Calculated properties

crystal, system, theory, remark, result
CH2CHCH2/Pt(111), surface cell area 1.29 nm², r2SCAN+rVV10//rev-vdW-DF2, -, "average formation energy per adsorbate at a coverage of 5.4 nm⁻², relative to gas-phase CH4 and H2 2.58 eV; average formation energy per adsorbate at a coverage of 6.2 nm⁻², relative to gas-phase CH4 and H2 2.94 eV"
adlayer of tmm on Ru(0001), "1.02 nm² cell, tmm: trimethylenemethane", rev-vdW-DF2, "a forced packing, past saturation", "average formation energy per adsorbate at a coverage of 5.9 nm⁻², relative to gas-phase CH4 and H2 4.44 eV"
an adlayer of atomic O on Ir(211), 1.09 nm² cell, optB88-vdW//rev-vdW-DF2, the surface itself rearranges, "mean reaction energy per adsorbate for forming the adlayer from O2(g), at 18.3 nm⁻² -1.29 eV"
"SiF/CoSi(100), Co/Si-terminated surface", surface cell area 1.17 nm², RPBE//rev-vdW-DF2, not checked against measurements, "coverage-dependent average formation energy per adsorbate, θ = 0.9 nm⁻², relative to HF, SiH4 and H2 in the gas phase -1.03 eV; coverage-dependent average formation energy per adsorbate, θ = 3.4 nm⁻², relative to HF, SiH4 and H2 in the gas phase -1.37 eV; coverage-dependent average formation energy per adsorbate, θ = 5.1 nm⁻², relative to HF, SiH4 and H2 in the gas phase -1.35 eV; coverage-dependent average formation energy per adsorbate, θ = 6.8 nm⁻², relative to HF, SiH4 and H2 in the gas phase -1.34 eV; coverage-dependent average formation energy per adsorbate, θ = 8.5 nm⁻², relative to HF, SiH4 and H2 in the gas phase -1.29 eV; coverage-dependent average formation energy per adsorbate, θ = 10.2 nm⁻², relative to HF, SiH4 and H2 in the gas phase -1.23 eV"
adsorbed layer of SiF on Si-terminated Mo5Si3(110), surface cell area 1.01 nm², RPBE//rev-vdW-DF2, not checked against measurements; lies above a mixture of thinner and denser layers in rev-vdW-DF2, "coverage-dependent average formation energy per adsorbate, θ = 6.0 nm⁻², relative to HF, SiH4 and H2 in the gas phase -1.05 eV"
ethylcyclopentadienyl adlayer on the mixed Ni/Si-terminated NiSi(111) surface, surface cell area 1.16 nm², optB88-vdW//rev-vdW-DF2, "not checked against measurements; a forced packing, past saturation", "average formation energy per adsorbate at a coverage of 5.2 nm⁻², relative to gas-phase CH4 and H2 6.66 eV"
adsorbed layer of NH2 on Si-terminated Mo3Si(110), surface cell area 1.35 nm², RPBE//rev-vdW-DF2, "not checked against measurements; the surface itself rearranges; at best metastable in rev-vdW-DF2; a forced packing, past saturation", "average formation energy per adsorbate at a coverage of 17.7 nm⁻², relative to gas-phase NH3 and H2 0.91 eV"
an adlayer of atomic B on Rh(211), 1.07 nm² cell, RPBE//rev-vdW-DF2, the surface itself rearranges; lies above a mixture of thinner and denser layers in rev-vdW-DF2, "average formation energy per adsorbate at a coverage of 5.6 nm⁻², relative to gas-phase BH3 and H2 -1.65 eV; average formation energy per adsorbate at a coverage of 11.2 nm⁻², relative to gas-phase BH3 and H2 -1.52 eV"
Si-terminated hexagonal MoSi2(10-11) covered with atomic bromine, surface cell area 1.07 nm², rev-vdW-DF2, not checked against measurements, "mean reaction energy per adsorbate for forming the adlayer from Br2(g), at 0.9 nm⁻² -1.89 eV; mean reaction energy per adsorbate for forming the adlayer from Br2(g), at 2.8 nm⁻² -1.74 eV; mean reaction energy per adsorbate for forming the adlayer from Br2(g), at 3.7 nm⁻² -1.70 eV"
atomic aluminum adsorbed as a layer on Cu(111), surface cell area 0.9 nm², optB88-vdW//rev-vdW-DF2, not checked against measurements; lies above a mixture of thinner and denser layers in rev-vdW-DF2, "adsorbate formation energy averaged over the layer, 4.4 nm⁻², taking Al(s) as the zero of energy for Al -0.14 eV; adsorbate formation energy averaged over the layer, 6.7 nm⁻², taking Al(s) as the zero of energy for Al -0.27 eV; adsorbate formation energy averaged over the layer, 8.9 nm⁻², taking Al(s) as the zero of energy for Al -0.30 eV; adsorbate formation energy averaged over the layer, 11.1 nm⁻², taking Al(s) as the zero of energy for Al -0.37 eV"
adsorbed layer of CH on Si-terminated NiSi2(111), surface cell area 1.15 nm², RPBE//rev-vdW-DF2, not checked against measurements; the surface itself rearranges; lies above a mixture of thinner and denser layers in rev-vdW-DF2, "average formation energy per adsorbate at a coverage of 3.5 nm⁻², relative to gas-phase CH4 and H2 2.09 eV"
overlayer of NH2 on Si-terminated HfSi(210) (b < c < a setting), surface cell area 1.07 nm², RPBE//rev-vdW-DF2, not checked against measurements; the surface itself rearranges; at best metastable in rev-vdW-DF2, "average formation energy per adsorbate at a coverage of 13.1 nm⁻², relative to gas-phase NH3 and H2 0.32 eV"
an adlayer of atomic C on Al/Ru-terminated RuAl(110), 1.01 nm² cell, rev-vdW-DF2, not checked against measurements; lies above a mixture of thinner and denser layers in rev-vdW-DF2, "average formation energy per adsorbate at a coverage of 9.9 nm⁻², relative to gas-phase CH4 and H2 2.28 eV"
"Zr/ZrSi2(021) adatom layer (Si-terminated substrate, axes c < a < b)", surface cell area 0.92 nm², rev-vdW-DF2, "not checked against measurements; the surface itself rearranges; may be far too high, as forms that rebuild the surface were set aside", "adsorbate formation energy averaged over the layer, 14.2 nm⁻², taking Zr(s) as the zero of energy for Zr 0.07 eV"
adsorbed layer of CH3O on Si-terminated NbSi2(10-12), surface cell area 1.53 nm², rev-vdW-DF2, not checked against measurements, "coverage-dependent average formation energy per adsorbate, θ = 0.7 nm⁻², relative to CH4, H2O and H2 in the gas phase -0.29 eV; coverage-dependent average formation energy per adsorbate, θ = 2.6 nm⁻², relative to CH4, H2O and H2 in the gas phase -0.19 eV; coverage-dependent average formation energy per adsorbate, θ = 3.9 nm⁻², relative to CH4, H2O and H2 in the gas phase -0.12 eV"
Al adatom layer on Al/Sc-terminated Al3Sc(111), surface cell area 1.16 nm², rev-vdW-DF2, not checked against measurements; lies above a mixture of thinner and denser layers in rev-vdW-DF2, "adsorbate formation energy averaged over the layer, 3.4 nm⁻², taking Al(s) as the zero of energy for Al 0.18 eV; adsorbate formation energy averaged over the layer, 5.2 nm⁻², taking Al(s) as the zero of energy for Al 0.05 eV; adsorbate formation energy averaged over the layer, 6.9 nm⁻², taking Al(s) as the zero of energy for Al 0.01 eV; adsorbate formation energy averaged over the layer, 8.6 nm⁻², taking Al(s) as the zero of energy for Al -0.03 eV; adsorbate formation energy averaged over the layer, 10.3 nm⁻², taking Al(s) as the zero of energy for Al -0.03 eV; adsorbate formation energy averaged over the layer, 12.1 nm⁻², taking Al(s) as the zero of energy for Al -0.04 eV"